Simulation summary

- MgAu [Fd-3m]: PBE net spin moment 0.00 μB/atom
- trirutile MgTa₂O₆: PBE mass density 7.60 g/cm³, energy relative to competing phases -31 meV atom⁻¹, cohesive energy per atom 6.92 eV per atom